First-principles data

crystal & symmetry & theory & formation energy [eV/atom] \\
\hline
Mg16Cr7WN24 & Pm & r2SCAN meta-GGA & -0.88 \\
Ca-Sc-Bi compound CaScBi & No. 139 & r²SCAN+rVV10 & -0.84 \\
radium titanium arsenide Ra$_{4}$TiAs$_{4}$ & No. 218 & r²SCAN+rVV10 & -1.24 \\
Cs$_{3}$(O$_{2}$)$_{2}$ & No. 43 & r2SCAN meta-GGA & -1.07 \\
strontium zinc oxide SrZnO$_{2}$ & No. 62 & PBE0 & -2.17 \\
Cu$_{2}$Mg$_{28}$AlSbO$_{32}$ & No. 65 & r²SCANh & -2.73 \\
lithium cadmium vanadium oxide LiCdVO$_{4}$ & No. 63 & r2SCAN meta-GGA & -2.24 \\
Ca$_{3}$Pd$_{4}$Si$_{4}$N$_{3}$ & No. 139 & r2SCAN meta-GGA & -1.00 \\
Sr3La4O9 & R3 & HSE06 hybrid DFT & -3.13 \\
calcium silver oxide CaAg$_{2}$O$_{4}$ & No. 88 & HSE06 hybrid DFT & -0.82 \\
Hf3SnO8 & I-42m & r2SCAN meta-GGA & -3.28 \\
Er-Co-Ga compound Er$_{3}$Co$_{2}$Ga$_{9}$ & No. 71 & r2SCAN meta-GGA & -0.54 \\